We ran PBEsol on Ti2B [R3m] and found that its D(E) averaged from about 0.2 eV below to about 0.2 eV above EF is 0.723 states/eV per atom.

We ran PBEsol on Rb4SeTe [P4/mmm] and found that its computed VBM–CBM gap is 1.8 eV.

When Ag3Ti5 [P-4m2] is calculated with r2SCAN+SOC, the magnetic moment per atom is 0.4 μ_B/atom.

We ran r2SCAN+rVV10 on YBr3 (yttrium(III) bromide) [C2/m] and found that its lowest optical phonon frequency at Γ (imaginary shown as negative) is 43.63 cm^-1.

When RhKSe2 [R-3m] is calculated with revTPSS, the ΔEf is -0.7 eV per atom.

When Ga2AlP2Bi [I-4m2] is calculated with HLE17 (remark: doubtful: the gap is so narrow that the bands may be crossed or inverted), the computed min. direct gap is 0.090 eV.

When Zn3CaGe [P4mm] is calculated with HSE06, the ΔEf is -0.3 eV per atom.

We ran rVV10 on AgTe2S [Cm] and found that its D(E) averaged from about 0.2 eV below to about 0.2 eV above EF is 0.454 states/eV per atom and its mean Fermi velocity ⟨vF⟩ is 4.357 10⁵ m/s.

We ran LDA on ZrHf2N2 [R3m] (remark: doubtful: it includes the strain energy of another functional's geometry) and found that its ΔEf is -1.7 eV per atom.

When ZnAsP [C2] is calculated with PBEsol, the volume per atom is 19 Å³/atom.

When NiHfSi4 [C2/m] is calculated with PBEsol, the D(E) averaged from about 0.4 eV below to about 0.4 eV above EF is 0.356 states/eV per atom and the maximum zone-centre vibrational frequency of the computational cell is 443.7 cm^-1.

When Y4AsP2Te [Cmmm] (lattice fixed to that of Sc4AsP2Te) is calculated with HSE06, the D(E) averaged from about 0.2 eV below to about 0.2 eV above EF is 0.174 states/eV per atom.